{"formula": "amorphous In-Ga-Zn-O (In:Ga:Zn = 1:2:1)", "case": "no defects", "xc": "r²SCAN with semicore states", "remark": "such values missed their lab check, which had only other elements; a learned potential made the glass", "mean size of the quadrupole coupling C_Q of ¹¹⁵In (mean over 4 quenched samples) [MHz]": 225, "mean size of the quadrupole coupling C_Q of ¹¹⁵In (lowest of 4 quenched samples) [MHz]": 210, "mean size of the quadrupole coupling C_Q of ¹¹⁵In (highest of 4 quenched samples) [MHz]": 240, "scatter (1σ) of the mean size of the quadrupole coupling C_Q of ¹¹⁵In (over 4 quenched samples) [MHz]": 16}
{"formula": "a-Al₂O₃ (7.2 OH/nm²)", "case": "reaction OH* + BuNH2 → C4H10N* + H2O (BuNH2 = butylamine), surface cell area 1.11 nm²", "xc": "r²SCAN+rVV10", "remark": "not checked against measurements; one patch of a glass that a learned potential made; the slab has a lower form", "reaction energy (from the separated reactants to the adsorbed products) [eV]": -0.31, "reaction energy (from the separated reactants to the separated products) [eV]": 0.50, "reaction energy (from the separated reactants to the separated products, with the surface annealed) [eV]": 0.32, "desorption energy of the gaseous product [eV]": 0.81}
{"formula": "gas-phase dissociative electron attachment e⁻ + InHEt2 → InEt2 + H⁻", "xc": "CCSD(T)//ωB97X-D3(BJ)", "remark": "not checked against measurements", "thermochemical threshold energy at 0 K [eV]": 2.27}
{"formula": "Cu (110), bare", "case": "reaction H2 → H* + H*, surface cell area 1.08 nm²", "xc": "optB88-vdW//r²SCAN+rVV10", "remark": "not checked against measurements", "reaction energy (from the separated reactants to the adsorbed products) [eV]": -0.25}
{"formula": "the reaction MoOCl4* → MoCl4* + O* on Mo(110) precovered with 10.7 Si per nm²", "case": "1.12 nm² cell", "xc": "r²SCAN+rVV10//rev-vdW-DF2", "remark": "the same calculation in rev-vdW-DF2 missed its lab check on clean surfaces' barriers", "energy of the transition state relative to the gas-phase reactant [eV]": -2.90, "energy of the transition state less that on the clean surface, both relative to the gas [eV]": 3.71}
{"formula": "gaseous BiH⁺", "case": "doublet, cation of: bismuth monohydride", "xc": "ωB97X-D3(BJ)", "Bi-H distance [Å]": 1.773}
{"formula": "Ge(111), with one Cl on each top Ge atom", "case": "etch step (*Ge)2GeCl2 → the surface without it + GeCl2(g) (GeCl2 leaving; once the site has reacted with 1 HCl), 1.25 nm² cell", "xc": "RPBE//r²SCAN+rVV10", "remark": "not checked against measurements; includes the strain of a crowded layer", "reaction energy (to the adsorbed products, before desorption) [eV]": -0.38}
{"formula": "a free-standing (001) film of 4 cation layers cut from polar orthorhombic (Pca21) ZrO2", "case": "polar axis c, with 1 × (OH⁻ added on the positive face and H⁺ added on the negative face) per 27 Å² cell", "xc": "r²SCAN on r²SCAN+rVV10 geometries", "remark": "not checked against measurements", "surface energy (mean of both faces, relative to the crystal and free H2O at 0 K) [J/m2]": 1.22, "energy relative to the bulk monoclinic (P21/c) phase and free H2O at 0 K [meV per cation]": 557.0, "energy of the crystal that it was cut from relative to the bulk monoclinic (P21/c) phase [meV per cation]": 50.0}
{"formula": "AlH₂(N(CH₃)₂)* on mixed Al/Ir-terminated IrAl(110)", "xc": "rev-vdW-DF2", "remark": "a bond is so stretched that an adsorbate may be little more than its pieces", "zero-point energy change on adsorption [eV]": 0.04, "net Bader charge on the adsorbate [e]": 0.91, "work function change on adsorption (one adsorbate per 1.02 nm²) [eV]": -0.80, "highest harmonic wavenumber of the adsorbate [cm-1]": 2994}
{"formula": "amorphous In-Ga-Zn-O (In:Ga:Zn = 2:1:1)", "case": "Zn atom (neighbours O at 1.97, 2.01, 2.03 and 2.18 Å; nearest metal Ga at 2.98 Å; 2.59 Å from the defect) at interstitial H (charge 0; as H on metal; nearest metals Ga at 1.9 Å, Zn at 2.6 Å, Ga at 2.7 Å, Ga at 2.8 Å and In at 2.9 Å)", "xc": "DFT (r2SCAN)", "remark": "a learned potential made the glass; the isotropic part lacks core polarization; this form is never the stable one in HSE06", "isotropic ⁶⁷Zn hyperfine coupling [MHz]": -9.3, "principal ⁶⁷Zn hyperfine value (smallest in size) [MHz]": -9.0, "principal ⁶⁷Zn hyperfine value (middle in size) [MHz]": -9.3, "principal ⁶⁷Zn hyperfine value (largest in size) [MHz]": -9.6}
{"formula": "free-standing (101) slab of polar orthorhombic (Pca21) Hf₀.₅Zr₀.₅O₂ with 8 cation layers", "case": "c is the polar axis, cation planes alternate between Hf and Zr, per 1×2 cell of 74 Å²: 3 × F⁻ addition on the positive surface, 3 × O-to-F exchange on the negative surface", "xc": "r²SCAN+rVV10", "remark": "not checked against measurements", "mean bond length in cation layer 7 (counted from the polarization's positive face) [Å]": 2.136, "mean bond length in cation layer 8 (counted from the polarization's positive face) [Å]": 2.034}
{"formula": "the Σ25 (710)[001] symmetric tilt grain boundary in diamond-cubic Si", "xc": "DFT (PBEsol)", "remark": "from thin grains and few k-points, so it can be tenths of an eV off; the cell has a built-in field", "highest occupied level relative to the bulk valence band maximum [eV]": -0.23, "lowest empty level relative to the bulk conduction band minimum [eV]": 0.07}